Simulation summary

| compound | symmetry | method | volume [Å³/atom] |
|---|---|---|---|
| P2Te3 | C2/m | rVV10 | 27 |